DFT results

crystal  symmetry  functional  result
ZnCm₂(SO₄)₂(TeO₃)₂  P1̄, no. 2  r²SCAN  hole effective mass at 22 degrees from the crystallographic a direction 11 m₀; hole mass 17° off the ab-plane normal 19 m₀
BaGaB₄O₈(OH)·H₂O  C2/c, no. 15  r²SCAN  mh* normal to the bc plane 16 m₀; hole effective mass along the c axis 22 m₀; hole effective mass along b 37 m₀
In₂IrO₆  P4₂/mnm, no. 136  r²SCAN  hole effective mass in the ab plane 4.6 m₀; hole effective mass along the c axis 1.5 m₀
CaN₄SrTi₂  P4mm, no. 99  r²SCAN  hole effective mass in the ab plane 0.42 m₀; hole effective mass along the c axis 2.5 m₀
Zr2ON2  P1  r²SCAN  effective mass of holes at 22° to the ac-plane normal 3.4 m₀; hole effective mass at 8 degrees from the crystallographic a direction 4.4 m₀; effective hole mass 11° away from the [011̄] direction 4.6 m₀
As₂IrSi₃  P1, no. 1  r²SCAN  effective hole mass 21° away from the [111] direction 0.37 m₀; effective hole mass 14° away from the [11̄1̄] direction 0.58 m₀; effective hole mass 24° away from the [011̄] direction 0.76 m₀
C19H15BrO3  P-1  r2SCAN+rVV10  effective hole mass 18° away from the [11̄0] direction 2.2 m₀; hole effective mass along [110] 3.3 m₀
monoclinic MoO₆Y₂  -  r²SCAN  hole effective mass along the c axis 0.81 m₀
RbLiNpBr5  C2/c  r2SCAN+rVV10  hole effective mass along b 7.4 m₀; hole mass along the a-axis 14 m₀
GeLi₂O₄Rb₂  P1̄, no. 2  r²SCAN  effective hole mass 22° away from the [111̄] direction 2.7 m₀; effective hole mass 10° away from the [11̄1] direction 6.5 m₀
Hg2GeSiP4  I-4  r²SCAN  hole effective mass in the ab plane 0.49 m₀; hole effective mass along the c axis 0.22 m₀
B₉NZn  R3̄m, no. 166  r²SCAN  hole effective mass in the ab plane 0.91 m₀; hole effective mass along the c axis 0.29 m₀
Mn₅O₂₄P₆Ti  P1, no. 1  r2SCAN+U  effective hole mass 17° away from the [101] direction 1.5 m₀; effective hole mass 6° away from the [11̄1̄] direction 6.6 m₀; effective hole mass 18° away from the [110] direction 12 m₀
Ca₄Co₃NiO₂₄Si₈  P1, no. 1  r2SCAN+U  hole mass along the a-axis 6.4 m₀
uranyl selenite (UO₂(SeO₃))  P2₁/m, no. 11  r2SCAN+rVV10  hole effective mass along b 1.8 m₀; effective hole mass 12° away from the [101] direction 3.3 m₀; hole effective mass along [101̄] 6.8 m₀
C₁₀H₈Br₂N₂Pd  C2/c, no. 15  r2SCAN+rVV10  hole effective mass along the c axis 2.1 m₀; mh* normal to the bc plane 45 m₀
Na2LiTlCl4  Cmcm  r2SCAN+rVV10  hole mass along the a-axis 2.9 m₀; hole effective mass along the c axis 4.6 m₀; hole effective mass along b 4.7 m₀
Cl₄Cu₂KLi  I222, no. 23  r2SCAN+rVV10  hole effective mass along b 0.94 m₀; hole effective mass along the c axis 1.4 m₀; hole mass along the a-axis 1.5 m₀
Ba₃S₇Ti₂  I4/mmm, no. 139  r²SCAN  hole effective mass in the ab plane 0.74 m₀; hole effective mass along the c axis 2.4 m₀
BeGeLi₂Se₄  I4̄, no. 82  r²SCAN  hole effective mass in the ab plane 0.87 m₀; hole effective mass along the c axis 0.53 m₀
zinc iodate (Zn(IO₃)₂)  P2₁, no. 4  r²SCAN  hole effective mass along b 2.9 m₀; effective hole mass 7° away from the [101̄] direction 4.0 m₀; effective hole mass 23° away from the [101] direction 8.6 m₀
MnO₈V₃  C2, no. 5  r2SCAN+U  hole effective mass along b 3.4 m₀; hole mass along the a-axis 3.7 m₀
AuSbSe  Pc, no. 7  r2SCAN+rVV10  hole effective mass mh* at 12° from the (100) normal 0.29 m₀; hole effective mass along b 0.62 m₀; mh* (12° from c) 1.5 m₀
As₂LiO₆Ta  C2, no. 5  r²SCAN  hole mass 17° off the ab-plane normal 2.8 m₀; hole effective mass at 17 degrees from the crystallographic a direction 4.2 m₀; hole effective mass along b 6.3 m₀